First-principles data

Calculations on trigonal SrZn2P2 in P-3m1 with r²SCAN yield a Sr-projected mean phonon frequency of 123 cm-1, a Zn-projected mean phonon frequency of 133 cm-1 and a P-projected mean phonon frequency of 263 cm-1.